clean TiN(100) vs. a-SiO2 with 4.1 OH/nm², initial uptake of (2,4-dimethylpentadienyl)(ethylcyclopentadienyl)ruthenium after the inhibitor aniline (100 Pa; a full layer wherever it stays), 10 Pa precursor partial pressure / transition-state theory on rev-vdW-DF2//r2SCAN+rVV10 (no better than guessing on published processes) (remark: this method missed its lab check on sticking probabilities; first steps on ideal surfaces, not a film's selectivity; one patch of a glass that a learned potential made; the limits are for a further step that takes 1 s or no time; the slab has a lower form; this approach missed its lab check on selectivity; uptake on SiO2 is rough; uptake on TiN(100) is rough) / lower limit of log10 of the uptake rate on TiN(100) over that on SiO2 (150 °C) -67.8 / upper limit of log10 of the uptake rate on TiN(100) over that on SiO2 (150 °C) -58.4
amorphous InGaZnO4 quenched at 3 K/ps, In atom (neighbours O at 2.05, 2.14, 2.15, 2.15 and 2.31 Å; nearest metal Zn at 2.97 Å; 2.11 Å from the defect) with the most spin in its sphere at an O vacancy holding one H (charge 0; as H on metal; the missing O was bonded to 3 In; nearest metals In at 2.1 Å, In at 2.1 Å, In at 2.2 Å, Zn at 2.9 Å and Ga at 3.5 Å) / LAK on r2SCAN geometries (remark: a learned potential made the glass; it may ionize in a larger cell; this form is never the stable one in HSE06) / net s spin on the atom (in its PAW sphere) 0.037 electrons / net p spin on the atom (in its PAW sphere) 0.037 electrons / net d spin on the atom (in its PAW sphere) 0.011 electrons
gas-phase reaction NbH3Cp2 → NbH3Cp + Cp / a collision-limit estimate on CCSD(T)//PBE0-D3(BJ) with Lindemann falloff (remark: not checked against measurements) / log10 of an upper bound on the rate constant in s⁻¹ (300 °C, in 100 Pa of N2) -21.9
gas-phase dissociative electron attachment e⁻ + C5Me5 → C10H14⁻ (SMILES C=C1C(C)=C(C)C(C)=C1C) + H, parent molecule: pentamethylcyclopentadienyl radical / r2SCAN-D4//ωB97X-D3(BJ) (remark: not checked against measurements) / thermochemical threshold energy at 0 K 1.96 eV
amorphous SiBCN containing 8 atomic percent hydrogen (modeled as Si28B24N54C8H10), reaction B-N + H2 → B-H + H-N of one molecule with one B-N bond, at one 1.44 Å bond picked for a low product, with the attacked B bonded to 2 N and 1 C, and the leaving N to 1 H and 2 B at angles of 104° and 114° to the bond, at the transition state / r2SCAN+rVV10 (remark: the glass is a bond-switching model; a higher saddle may lie on the way) / imaginary wavenumber with the rest of the glass held still 1197 cm-1 / distance from the attacked B to the leaving N 1.66 Å / distance from the attacked B to the molecule's attacking H 1.36 Å / distance from the molecule's attacking H to the transferred H 0.96 Å / distance from the leaving N to the transferred H 1.44 Å
XeF2 adsorbed on chlorinated rutile TiO2(110) with 2.6 terminal and 2.6 bridging Cl per nm², undissociated, 0.87 molecules/nm² / rev-vdW-DF2//r2SCAN+rVV10 (remark: not checked against measurements; depends on the slab's thickness; at best metastable, as a reacted form is lower in r2SCAN+rVV10) / adsorption energy (negative if bound) -0.87 eV
slab model of the orthorhombic Pca21 HfO2 (111) surface (free-standing, 5 cation layers), c as the polar axis, 4 surface oxygen exchanged one-for-one for NH on each side per 45 Å² cell / one-shot HSE06 on r2SCAN+rVV10 orbitals and geometries (remark: not checked against measurements; includes the effect of the field from its faces' net charge) / excess energy per surface area (mean of both faces, relative to the crystal and free NH3 and H2O at 0 K) 2.877 J/m² / energy relative to the bulk monoclinic (P21/c) phase and free NH3 and H2O at 0 K 878.4 meV per cation / energy change from the bare film (per O replaced by NH, taking up NH3 and giving off H2O, negative if favorable) 1.066 eV
gaseous EtCOMe, name: 2-butanone / binary-encounter-Bethe (BEB) theory on Hartree-Fock orbitals with an ωB97M-V threshold (remark: not checked against measurements) / total electron-impact ionization cross section at 70 eV 11.1 Å² / total electron-impact ionization cross section at 100 eV 11.0 Å² / total electron-impact ionization cross section at 200 eV 8.97 Å² / total electron-impact ionization cross section at 500 eV 5.36 Å² / total electron-impact ionization cross section at 1000 eV 3.28 Å²